[LAK on r²SCAN geometries] a-InGaZnO (In:Ga:Zn = 2:1:3), O atom (bonded to 2 In and 2 Ga at 2.03 to 2.25 Å), pristine, quenched model 4 (remark: such values missed their lab check; a learned potential made the glass): ¹⁷O quadrupolar coupling constant C_Q = 3.18 MHz
[r²SCAN+rVV10] HCOOH adsorbed on bare Pd(111), coverage 0.95 per nm², intact: adsorbate net charge from Bader analysis = -0.01 e, change in work function on adsorption (ΔΦ) = -0.59 eV
[PBEsol (partly with r²SCAN force constants) + T-matrix and Boltzmann transport] diamond cubic Si [Fd-3m], S on Si's site, neutral, 1e20 defects/cm³ (remark: the same calculation in r2SCAN missed its lab check; rough, as its electronic state depends on the k-points; the force constants are rough; sensitive to a small gap between the defect's levels): average phonon-defect scattering rate at 1 THz due to force-constant changes only = 0.95 ns⁻¹, average phonon-defect scattering rate at 1.5 THz due to force-constant changes only = 6.4 ns⁻¹, average phonon-defect scattering rate at 2 THz due to force-constant changes only = 34 ns⁻¹, average phonon-defect scattering rate at 3 THz due to force-constant changes only = 190 ns⁻¹, average phonon-defect scattering rate at 4 THz due to force-constant changes only = 97 ns⁻¹, average phonon-defect scattering rate at 6 THz due to force-constant changes only = 110 ns⁻¹
[r²SCAN] 2H-WSe2, Ti dopant on a W site (TiW), total spin moment of 1 μB in the -1 charge state and 0 μB in the -2 charge state (remark: an unsure charge correction; such values missed their lab check): E(q = -1, Req of q = -2) − E(q = -1, Req of q = -1) = 0.02 eV, S (q = -1, from the q = -2 geometry) = 0.92, effective vibrational energy ħΩ of the charge -1 state along the -1/-2 configuration coordinate = 16 meV, E(q = -2, Req of q = -1) − E(q = -2, Req of q = -2) = 0.02 eV, S (q = -2, from the q = -1 geometry) = 0.94, effective vibrational energy ħΩ of the charge -2 state along the -1/-2 configuration coordinate = 16 meV
[r²SCAN] ZrC [Fm-3m], vacancy-mediated migration of Co, at a Zr lattice site with a paired Zr vacancy, rich limits bounded by the pure elements or by spontaneously forming vacancies, no competing compounds included (remark: this method missed its lab check; a lower path may be missing; diffusion in real samples may be far faster): Q with thermal equilibrium vacancies (Zr-rich limit) = 9.25 eV, Q with thermal equilibrium vacancies (C-rich limit) = 8.11 eV
[PBE0-D3(BJ)/SMD//B3LYP-D4] aqueous cleavage of the Si-N bond of SiCl(OH)2-NHSiH3 (a cluster model of nitride with leftover Cl) by two HF, explicit solvation by 3 extra waters, 1 molar etchant in preassociated form, associative channel (remark: this method missed its lab check): reactant-complex free energy at 25 °C, referenced to the free reactants = 21.0 kJ mol⁻¹, relative Gibbs free energy of TS1 (Si-F bond forming and 2 H transfers, 25 °C, separated reactants set to zero) = 52.4 kJ mol⁻¹, relative Gibbs energy of intermediate 1 (adduct, 25 °C, separated reactants = 0) = 13.3 kJ mol⁻¹, G_rel of the 2nd TS (H transfer, 25 °C, reference: reactants at infinite separation) = 16.4 kJ mol⁻¹, relative Gibbs energy of the adduct INT2 (25 °C, separated reactants as zero) = -12.9 kJ mol⁻¹, ΔG(TS3, Si–N cleavage) vs. separated reactants at 25 °C = 10.1 kJ mol⁻¹
[DD-PBE0 on HSE06 geometries] HfZrO4 [Pc], La on Hf's site next to W on Hf's site, polar orthorhombic phase, Hf and Zr in alternate (001) planes, charge -2, spin 3/2, about C1 symmetry, nucleus: Zr with 7 O at 2.08 to 2.22 Å, 3.43 Å from the atom with the most spin (remark: hardly checked against measurements for such a metal; the isotropic part is numerically unsure by about 3 MHz; the isotropic part lacks core polarization): ⁹¹Zr Fermi contact term A_iso = -6.86 MHz
[r²SCAN ΔSCF on r²SCAN+rVV10 geometries] bare (010) β-Ga2O3, F atom (in F4Mo; bonded to Mo, and to Ga of the surface; F-Mo 1.99 Å, F-surface Ga 1.94 Å) of reacted MoF6 (split into F4Mo (on Ga and O) and 2 × F (on Ga)), adsorbed at a surface density of 0.73 × 10¹⁴ per cm² (remark: its lab check passed, but had no case like this; the surface is metastable, as it has a lower form; other products may be lower; less sure, as electrons probably drifted into a level that the hole pulls down): F 1s core-level binding energy (CLBE, from the surface's pre-adsorption vacuum level, aligned to one measured peak) = 691.73 eV
[HSE] Ga_Hf defect near the interface between amorphous HfO2 and the amorphous InGa3Zn2O8 beneath it, d = 1.5 Å from interface 2 into a-HfO2, local coordination 6 × O (remark: one site in one model; this method missed its lab check): isotropic O-17 hyperfine coupling constant of the atom with the largest spin density, charge state 0 = -44.3 MHz
[r²SCAN] monoclinic HfO2 [P2_1/c], H–Si defect pair (H(i)–Si(Hf)), total spin moment of 1 μB in the 0 charge state and 0 μB in the -1 charge state (remark: one charge is never the lowest (negative U); this method missed its lab check): trap level Et − Ev (0/-) = 1.64 eV, trap depth Ec − Et (0/-) = 2.94 eV
[DLPNO-CCSD(T)/CBS//B3LYP-D4 plus ωB97M-V/SMD solvation] reaction of the OH⁻ anion with SiF3–NHBH2 (model compound for SiBN) that cleaves the Si–N linkage in water, 3 additional explicit water molecules, 1 M etchant, associative mechanism (remark: this method missed its lab check; ωB97M-V's Si-N barriers are far below those from measured etch rates): ΔG‡ at 25 °C (maximum rise in G from the reactants or any prior minimum) = 100.4 kJ mol⁻¹, log10 of the reaction rate per bond in 1/s from the Eyring equation at 25 °C with 1 M etchant = -4.8
[DD-PBE0 on HSE06 geometries] zincite (zinc(II) oxide), Tc atom occupying a Zn lattice site, charge +3, spin 1, about C3v symmetry, nucleus: O with 4 Zn at 1.93 to 1.99 Å, 3.98 Å from the atom with the most spin, mean of 6 alike: ¹⁷O isotropic hyperfine coupling constant = -1.28 MHz, ¹⁷O dipolar hyperfine coupling T (A∥ = a_iso + 2T) = -0.39 MHz, ¹⁷O CQ = -0.34 MHz, Voronoi spin population of the atom = 0.003 electrons